Within PBE0-1/3, InCuSeS (space group Cc) is found to have an E_mix (ref. CuInSe2 and CuInS2, both I-42d) of 3.376 meV per atom.